{"compound": "IrAl", "space_group": "No. 221", "system": "aluminum atoms randomly occupying iridium lattice sites, defect-to-lattice-site ratio 6.1:100, corresponding to 12% of the iridium positions", "method": "DFT-PBEsol", "typical Ir–Ir NN distance [Å]": 2.98, "typical nearest-neighbor distance from Ir to Al [Å]": 2.56, "typical Al–Al NN distance [Å]": 2.66}
{"compound": "iridium monosilicide", "space_group": "No. 62", "system": "silicon atoms randomly occupying iridium lattice sites, defect-to-lattice-site ratio 6.0:100, corresponding to 12% of the iridium positions", "method": "DFT-PBEsol", "remark": "a cell changed shape, which a film might not allow", "typical Ir–Ir NN distance [Å]": 2.79, "typical nearest-neighbor distance from Ir to Si [Å]": 2.37, "typical Si–Si NN distance [Å]": 2.66}
{"compound": "Al₃Ir", "space_group": "No. 194", "system": "aluminum atoms randomly occupying iridium lattice sites, defect-to-lattice-site ratio 6.2:100, corresponding to 25% of the iridium positions", "method": "DFT-PBEsol", "remark": "the perfect host distorts too; the lattice partly rebuilt itself on relaxing; a cell changed shape, which a film might not allow", "typical Ir–Ir NN distance [Å]": 4.17, "typical nearest-neighbor distance from Ir to Al [Å]": 2.50, "typical Al–Al NN distance [Å]": 2.66}